Calculated properties

Compound, Case, Functional, Remark, Fermi level above the amorphous InGaZnO4 VBM at which charge states +5 and +4 have equal formation energy [eV], Fermi level above the amorphous InGaZnO4 VBM at which charge states +4 and +3 have equal formation energy [eV]
substitutional N on an O site near the amorphous SiO2/amorphous InGaZnO4 interface, "0.3 Å into the amorphous SiO2 from interface 1, at a site bonded to 1 In + 1 Si + 1 Zn", TASK, one site in one model; a metastable level in HSE06; a nearby site is lower; a lower state of another sort isn't counted; includes a wider rearrangement of the stack; not converged with the cell's size; an unsure charge correction; its depth differs with its charge; the same calculation in HSE06 missed its lab check, 1.46, 0.44